DFT results

formula & space group & case & method & remark & result \\
\hline
BiTaO₄(010) surface & No. 8 & 7.9 Å film & DFT (LDA) & - & IP 6.78 eV \\
Ca₃Al₂P₄ & No. 15 & zinc incorporated on the aluminum sublattice (Zn_{Al}), 1 in 8 & DFT (r2SCAN) & - & lattice constant a 12.67 angstrom; cell length b 9.835 angstrom; lattice constant c 6.412 angstrom; avg. dopant–NN distance (4 neighbors) 2.422 angstrom; relative change in volume per atom -0.309 % \\
CoAsS & No. 31 & oxygen incorporated on the sulfur sublattice (O_{S}), 1 in 8 & DFT (LDA) & doubtful: it includes the strain energy of another functional's geometry & substitutional energy 0.10 eV \\
MnAlF5 & Cmcm & Ge substituting for Al, 1 in 6 & hybrid DFT (HSE06) & doubtful: the run may have ended in a false, metastable or unconverged electronic or spin state & computed largest Eg near the Fermi energy 2.093 eV; computed occupied-unoccupied gap 1.691 eV; net μ_spin per cell 29 μ_B \\
Be₂PN₃ & No. 36 & arsenic incorporated on the phosphorus sublattice (As_{P}), 1 in 6 & DFT (r2SCAN) & - & computed largest Eg near the Fermi energy 5.161 eV; computed occupied-unoccupied gap 5.161 eV \\
La3IrIn3Sn2 & P-62m & Y substituting for La, 16.7% Y & rev-vdW-DF2 & - & DOS near EF (about ±0.4 eV) 0.426 states/eV per atom \\
V₆FeIr & No. 200 & - & DFT (r2SCAN) & - & lattice constant a 4.691 angstrom \\
LaSc5Al4 & P4/mmm & Y substituting for La, 1 in 4 & DFT (r2SCAN) & - & lattice constant a 3.376 angstrom; lattice constant c 18.76 angstrom; avg. dopant–NN distance (12 neighbors) 3.468 angstrom; relative change in volume per atom -0.420 % \\